DFT results

- ZrO2 on Si(001) with an interfacial SiO2 layer, Si atom (bonded to 4 Si at 2.35 to 2.37 Å; 7.2 Å into the Si from the Si/SiO2 interface at the channel's upper face) in a stack: r²SCAN ΔSCF on HSE06 geometries (remark: atoms' shifts narrowly missed their lab check; one small model of the interface; the frozen core made Si's shifts 12% too large in test molecules) Si 2p chemical shift from the average binding energy in the bulk-like region of the elemental Si 0.00 eV
- SiO2 on 4H-SiC(11-20), Si atom (bonded to 1 H at 1.48 Å and 3 C at 1.82 to 1.92 Å; 0.8 Å into the 4H-SiC from the interface) in a stack: PBEsol ΔSCF on HSE06 geometries (remark: atoms' shifts narrowly missed their lab check; one small model of the interface; the frozen core made Si's shifts 12% too large in test molecules) Si 2p BE shift (reference: mean peak position inside the 4H-SiC) -0.30 eV, Si 2p core-level shift in the initial-state approximation with respect to the average line inside the 4H-SiC -0.54 eV, Si 2p binding-energy shift due to final-state effects (reference: average line inside the 4H-SiC) 0.24 eV
- HfO2-covered Si(001), Si atom (bonded to 1 O at 1.61 Å and 3 Si at 2.35 to 2.40 Å; 0.5 Å into the Si from the interface) in a stack: PBEsol ΔSCF on HSE06 geometries (remark: atoms' shifts narrowly missed their lab check; one small model of the interface; the frozen core made Si's shifts 12% too large in test molecules) Si 2p chemical shift from the average binding energy in the bulk-like region of the elemental Si 0.61 eV, Si 2p binding-energy shift in the initial-state approximation, referenced to the mean line inside the silicon 0.32 eV, total minus initial-state Si 2p core-level shift (both relative to the mean line inside the Si) 0.29 eV
- nitrided Si(110)/SiO2 stack, Si atom (bonded to 3 Si at 2.34 to 2.37 Å; 0.0 Å from the defect's centre; 0.4 Å into the Si from the interface) at a Si dangling bond (backed by three Si, a centre of the Pb family) (charge -1; 0.4 Å into the Si from the interface) in a stack: r²SCAN ΔSCF on HSE06 geometries (remark: atoms' shifts narrowly missed their lab check; one small model of the interface; the frozen core made Si's shifts 12% too large in test molecules) Si 2p core-level shift (CLS) referenced to the same atom in the defect-free cell -1.52 eV